DFT results

Formula  Space group  Case  Functional  Result
Li$_6$NiV$_2$O$_6$F$_3$  P$\bar{3}$1m, No. 162  -  r2SCAN+U  average volume per atom 9 Å³ per atom
Sr2Pb  Pnma  -  HSE  calculated band gap 0.2 eV
Na2Mg3Te4  Pm  -  r²SCAN  D$_{calc}$ 3.71 g/cm3; energy relative to the most stable decomposition products 44 meV atom⁻¹; atomisation energy per atom 2.87 eV per atom
BaBiCuTe3  Pnma  temperature: 300  Boltzmann equation in PET-MAD, on a structure that the potential relaxed and DFT didn't  MLIP-BTE ⟨κ$_{lat}$⟩ at room temperature 0.68 W/mK; κ$_L$ along the highest-κ$_L$ direction (BTE, MLIP, 300 K) 1.06 W/mK; κ$_L$ along the lowest-κ direction at room temperature (MLIP, BTE) 0.43 W/mK; ratio of maximum to minimum directional lattice thermal conductivity at room temperature from the Boltzmann transport equation with a machine learning interatomic potential 2.47; MLIP-BTE average κ$_{lat}$ at room temperature with no isotope scattering 0.68 W/mK; average phonon linewidth-to-frequency ratio at room temperature from the Boltzmann transport equation with a machine-learned interatomic potential 4.43 %